DD-r2SCAN predicts that the Pt interstitial (Pt$_{i}$) in α-aluminum oxide (in its lowest form at each charge) (remark: not checked against measurements) has a lowest principal elastic dipole moment at charge 0 (positive sign: defect expands the lattice) of 33.4 eV, an intermediate eigenvalue of the elastic dipole tensor in charge state 0 (positive for lattice expansion) of 38.1 eV and a maximum eigenvalue of the elastic dipole tensor P$_{ij}$ for q = 0 (positive = expansive) of 50.9 eV.